Computed values

compound, space group, case, theory, remark, ¹⁷⁷Hf HFC principal value A_ii (lowest in magnitude) [MHz], intermediate-magnitude principal value of the ¹⁷⁷Hf hyperfine tensor [MHz], largest-magnitude principal value of the ¹⁷⁷Hf hyperfine tensor [MHz]
monoclinic HfO2, "P2_1/c, #14", "complex of a hydrogen interstitial and a niobium dopant on a hafnium site, charge -1, spin 1/2, about C1 symmetry, nucleus: Hf with 7 O at 2.01 to 2.27 Å, 3.9 Å from the atom with the most spin", hybrid DFT (HSE06), hardly checked against measurements for such a metal; the isotropic part lacks core polarization, 5.39, 5.41, 6.51